Simulation summary

rhombohedral Ag4PbP10 (R3m) / DFT-r2SCAN / hole mass (in the ab plane) 0.37 m_e / hole mass (along c) 0.67 m_e
BaErAgS3 (C2/m) / DFT-r2SCAN / hole mass (along b) 0.38 m_e / hole mass (along c) 0.76 m_e / hole mass (normal to the bc plane) 18 m_e
monoclinic NaLi2NpO4 (Cm) / DFT-r2SCAN / hole mass (along b) 1.9 m_e / hole mass (at 3° from c) 37 m_e
monoclinic CdF4 (C2/m) / r2SCAN+rVV10 / hole mass (along b) 2.3 m_e / hole mass (at 11° from a) 6.4 m_e
monoclinic Pb4EuSb3O13 (Cm) / DFT-r2SCAN / hole mass (along a) 2.2 m_e / hole mass (along b) 4.8 m_e
monoclinic ThU4O10 (C2) / r2SCAN+U / hole mass (along b) 4.5 m_e / hole mass (along c) 4.6 m_e
orthorhombic GdTa3O9 (Pnma) / DFT-r2SCAN / hole mass (along c) 2.1 m_e / hole mass (along b) 2.6 m_e / hole mass (along a) 2.7 m_e
triclinic V7O13 (P1) / r2SCAN+U / hole mass (at 14° from [1−10]) 2.6 m_e / hole mass (along [110]) 4.6 m_e
orthorhombic LaCuS2 (Pnma) / DFT-r2SCAN / hole mass (along b) 0.89 m_e / hole mass (along c) 2.4 m_e
triclinic NaCuCl3 (P-1) / r2SCAN+rVV10 / hole mass (along [011]) 2.3 m_e
triclinic C14H20ClIrN2S (P-1) / r2SCAN+rVV10 / hole mass (at 2° from a) 3.6 m_e / hole mass (at 5° from the normal to the ab plane) 21 m_e
orthorhombic Rb4AuCl3 (Cmmm) / r2SCAN+rVV10 / hole mass (along c) 1.1 m_e / hole mass (along b) 28 m_e